Q: What does PBE0-D3(BJ)//ωB97X-D3(BJ) give for the reaction CClBrI(g) → CClBr(g) + I(g) (remark: not checked against measurements)?
A: The bond dissociation energy at 0 K is 1.91 eV.

Q: What does transition-state theory on PBE0-D3(BJ) with Lindemann falloff give for the gas-phase reaction Rh(EtCp)(chd) → Rh(cyclo[CH2CHCHCHCHCH]) + cyclo[C(CH2CH3)CHCH2CHCH] (chd: 1,3-cyclohexadiene) (remark: the same calculation in ωB97M-V missed its lab check on main-group rates; the saddle lies below the separated products; a ground state's spin is unsure; a bond opens before this saddle, over an unknown barrier)?
A: The log10 of an upper bound on the rate constant in s⁻¹ (300 °C, in 100 Pa of N2) is -12.6.

Q: What does RPBE give for vacant O site near the boundary between non-crystalline HfO2 and non-crystalline SiO2 (5.4 Å into the amorphous SiO2 from interface 1, total charge 0, reaction: Si-Si + H2 → Si-H + H-Si) (remark: one path at one site in one model; the products have a lower arrangement; not checked against measurements)?
A: The energy of the final state relative to the neutral site alone and H2 in the gas is 1.61 eV.

Q: What does RPA+rSE@PBEsol//r²SCAN+rVV10 give for HNMe2 adsorbed on bare Ge(100), with buckled dimers (p(2×2)) (undissociated, 0.78 molecules/nm²) (remark: this method missed its lab check)?
A: The adsorption energy (negative if bound) is -1.57 eV.

Q: What does optB88-vdW//r²SCAN+rVV10 give for the reaction [C5H14NSi]* + Hf(MeCp)2Me(OMe) → Me* + [C5H14NSi]Hf(MeCp)2(OMe)* (Hf(MeCp)2Me(OMe) = methoxo(methyl)bis(methylcyclopentadienyl)hafnium) at a full inhibitor layer of (dimethylamino)trimethylsilane (bound by SiMe3(NMe2) → SiC5H14N* + ½ H2; 2.0 per nm²) on clean tungsten (110) surface (1.48 nm² supercell) (remark: not checked against measurements; from a constrained structure, not a true saddle)?
A: The transition-state energy (relative to the separated reactants) is 1.53 eV and the activation barrier (from the adsorbed state) is 2.31 eV.

Task: estimate the PBEsol ΔSCF on r²SCAN geometries result for a complex of F at an interstitial site and a C substitutional in silicon-I (charge +1, atom: F with 2 Si at 1.74 to 1.79 Å, part of the defect) (remark: such values missed their lab check, which had only other elements; one k-point can split like atoms by about 0.3 eV).
Answer: core-level F 1s binding-energy shift (relative to interstitial F at charge +1) 0.02 eV

Task: estimate the r²SCAN result for P incorporated on an interfacial Ni lattice site in a commensurate NiAl(110)/Ru(0001) heterostructure (area per solute 0.93 nm², surface cell ratio 8:15, relative rotation 30°, residual Ru strain -0.2% / -2.2%) (remark: this method missed its lab check; an idealized interface, with no sites tried inside the Ru; the conductor would break within itself first).
Answer: Rice-Wang change in the work of separation per solute atom (negative if embrittling) (solute on the Ru fracture surface) -1.02 eV and change in the work of separation per area (solute on the Ru fracture surface) -0.18 J/m²

Q: What does dielectric-dependent range-separated hybrid r²SCAN give for K adatom on a freestanding 1T-phase SnS2 monolayer (remark: depends on the cell's size; such values missed their lab check)?
A: The transition level above valence band (0/-1) is 3.29 eV, the transition level below conduction band (0/-1) is 0.29 eV and the transition level relative to the vacuum level (0/-1) is -4.73 eV.